First-principles data

harmonic transition-state theory on optB88-vdW//rev-vdW-DF2 gives the reaction Ni(Me-amd)2* → Ni(Me-amd)* + Me-amd* on Al/Ni-terminated NiAl(110) precovered with 12.2 Al per nm² (1.64 nm² cell, Me-amd: N,N'-dimethylacetamidinate) (remark: the same calculation in rev-vdW-DF2 missed its lab check on clean surfaces' barriers; the surface itself rearranges; an adsorbed state may be short-lived; the barrier may be far too high, as the top wasn't joined to the reactant; no saddle, as the path falls straight to the products; may be too fast, as any rise to the separated fragments isn't counted; further bonds break past the saddle) a log10 of the forward rate constant in s⁻¹ (200 °C) of 2.0, a log10 of the forward rate constant in s⁻¹ (300 °C) of 3.5 and a log10 of the forward rate constant in s⁻¹ (400 °C) of 4.5.
harmonic transition-state theory on rev-vdW-DF2 predicts that the reaction MoCp(CO)2(NO)* + O* → MoCp(CO)(NO)* + CO2* on Mo(110) precovered with 4.6 O per nm² (1.75 nm² cell) (remark: this method missed its lab check on clean surfaces' barriers; the barrier may be too high, as the path starts above the reactants' lowest state; may be too fast, as any rise to the separated fragments isn't counted) has a log10 of the forward rate constant in s⁻¹ (200 °C, per site at unit coverages) of -20.2, a log10 of the forward rate constant in s⁻¹ (300 °C, per site at unit coverages) of -14.3 and a log10 of the forward rate constant in s⁻¹ (400 °C, per site at unit coverages) of -10.2.
harmonic transition-state theory on RPBE//rev-vdW-DF2 gives NH2N(ads) → NH2(ads) + N(ads) on the Rh(100) surface a log10 of the forward rate constant in s⁻¹ (200 °C) of 5.5, a log10 of the forward rate constant in s⁻¹ (300 °C) of 6.7, a log10 of the forward rate constant in s⁻¹ (400 °C) of 7.5 and a log10 of the backward rate constant in s⁻¹ (300 °C, per site at unit coverages) of -4.3.
harmonic transition-state theory on rev-vdW-DF2 gives the reaction Ru(C2H5)Cp(CO)2* → Ru(C2H5)(CO)2* + (Cp)* on Ru(0001) precovered with 5.0 C2H5 per nm² (cell cross-section 1.59 nm^2) (remark: this method missed its lab check on clean surfaces' barriers; the layer rearranges into a higher form than its reference, and a lower one may exist; the search may have missed a lower arrangement of the layer; only an estimate, as no saddle converged; may be too fast, as any rise to the separated fragments isn't counted) a log10 of the forward rate constant in s⁻¹ (200 °C) of -3.0, a log10 of the forward rate constant in s⁻¹ (300 °C) of 0.4, a log10 of the forward rate constant in s⁻¹ (400 °C) of 2.8 and a log10 of the reaction probability per collision from the gas (300 °C, if the layer doesn't block it) of -11.1.
harmonic transition-state theory on rev-vdW-DF2 gives SiHCl3* → SiCl3* + H* on the Si-terminated tetragonal WSi2(112) surface with 4.8 CH3/nm² preadsorbed (cell cross-section 1.24 nm^2) (remark: this method missed its lab check on clean surfaces' barriers; the layer rearranges into a higher form than its reference, and a lower one may exist; may be too fast, as any rise to the separated fragments isn't counted) a log10 of the forward rate constant in s⁻¹ (200 °C) of -3.4, a log10 of the forward rate constant in s⁻¹ (300 °C) of -0.7, a log10 of the forward rate constant in s⁻¹ (400 °C) of 1.2 and a log10 of the reaction probability per collision from the gas (300 °C, if the layer doesn't block it) of -14.7.
harmonic transition-state theory on optB88-vdW//rev-vdW-DF2 predicts that H transfer from adsorbed CH3CH to the Si/Ti-terminated C54-TiSi2(131) surface (unit cell with a < b < c) to give CH2CH* and H* (remark: the same calculation in rev-vdW-DF2 missed its lab check on barriers) has a log10 of the forward rate constant in s⁻¹ (200 °C) of 6.8, a log10 of the forward rate constant in s⁻¹ (300 °C) of 7.9, a log10 of the forward rate constant in s⁻¹ (400 °C) of 8.6 and a log10 of the backward rate constant in s⁻¹ (300 °C, per site at unit coverages) of 8.9.
harmonic transition-state theory on r²SCAN+rVV10//rev-vdW-DF2 predicts that the reaction Ni(iPr-amd)2* + H* → Ni(iPr-amd)* + HiPr-amd* on Ni/Si-terminated NiSi(010) (axes b < a < c) (HiPr-amd: N,N'-diisopropylacetamidine, iPr-amd: N,N'-diisopropylacetamidinate) (remark: the same calculation in rev-vdW-DF2 missed its lab check on barriers; the surface itself rearranges; the barrier may be far too high, as the path may not begin at the reactant's lowest pose; only an estimate, as no saddle converged) has a log10 of the forward rate constant in s⁻¹ (200 °C, per site at unit coverages) of -1.2, a log10 of the forward rate constant in s⁻¹ (300 °C, per site at unit coverages) of 1.3 and a log10 of the forward rate constant in s⁻¹ (400 °C, per site at unit coverages) of 3.0.
harmonic transition-state theory on r²SCAN+rVV10//rev-vdW-DF2 gives the reaction CH3CH2I* → CH2CH2I* + H* on Ir(111) precovered with 2.5 Me-amd per nm² (1.61 nm² cell, Me-amd: N,N'-dimethylacetamidinate) (remark: the same calculation in rev-vdW-DF2 missed its lab check on clean surfaces' barriers) a log10 of the forward rate constant in s⁻¹ (200 °C) of 5.2, a log10 of the forward rate constant in s⁻¹ (300 °C) of 6.5, a log10 of the forward rate constant in s⁻¹ (400 °C) of 7.4, a log10 of the backward rate constant in s⁻¹ (300 °C, per site at unit coverages) of 4.5 and a log10 of the reaction probability per collision from the gas (300 °C, if the layer doesn't block it) of -2.2.
harmonic transition-state theory on rev-vdW-DF2 gives Cl loss from Al(CH3)2Cl* to give Al(CH3)2* and Cl* on the Al-terminated (100) facet of RuAl already carrying 16.7 O adatoms per nm² (cell cross-section 1.07 nm^2) (remark: this method missed its lab check on clean surfaces' barriers; the surface itself rearranges; the layer rearranges into a lower form than its reference; it may split as it lands; the layer has a lower arrangement that the search missed; counts from the reactant's rearranged layer; may be too fast, as any rise to the separated fragments isn't counted) a log10 of the forward rate constant in s⁻¹ (200 °C) of 10.2, a log10 of the forward rate constant in s⁻¹ (300 °C) of 10.6 and a log10 of the forward rate constant in s⁻¹ (400 °C) of 10.9.
harmonic transition-state theory on r²SCAN+rVV10//rev-vdW-DF2 gives Ni(cyclo-CCHCHCHCH)(NO)* → Ni(NO)* + cyclo-CCHCHCHCH* on Ni(111) (remark: the same calculation in rev-vdW-DF2 missed its lab check on barriers; a ligand is bound by another atom than usual; an adsorbate's ring lies on the surface, and has nearly left its metal; close to its periodic image, so may depend on the cell's size) a log10 of the forward rate constant in s⁻¹ (200 °C) of 0.6, a log10 of the forward rate constant in s⁻¹ (300 °C) of 2.7 and a log10 of the forward rate constant in s⁻¹ (400 °C) of 4.2.
harmonic transition-state theory on RPBE//rev-vdW-DF2 gives the SiHCl2–Cl bond-breaking step SiHCl3* → SiHCl2* + Cl* on Si-terminated CoSi2(111) with 3.4 acac nm⁻² preadsorbed (1.49 nm² cell, acac: acetylacetonate) (remark: the layer rearranges into a lower form than its reference; the layer has a lower arrangement that the search missed; the barrier may be too high, as the path starts above the reactants' lowest state; counts from the reactant's rearranged layer; the top may be too high, as its layer is in a higher form than the reactant's; the barrier may be too low, as DFT didn't follow the whole path; the reactant is unbound in this method, so this means little) a log10 of the forward rate constant in s⁻¹ (200 °C) of -16.0, a log10 of the forward rate constant in s⁻¹ (300 °C) of -10.9 and a log10 of the forward rate constant in s⁻¹ (400 °C) of -7.4.
harmonic transition-state theory on rev-vdW-DF2 gives the reaction Mo(CO)6* → Mo(CO)5* + CO* on Si-terminated tetragonal MoSi2(112) precovered with 4.8 H per nm² (1.65 nm² cell) (remark: this method missed its lab check on clean surfaces' barriers; may be too fast, as any rise to the separated fragments isn't counted) a log10 of the forward rate constant in s⁻¹ (200 °C) of 4.4, a log10 of the forward rate constant in s⁻¹ (300 °C) of 5.5 and a log10 of the forward rate constant in s⁻¹ (400 °C) of 6.3.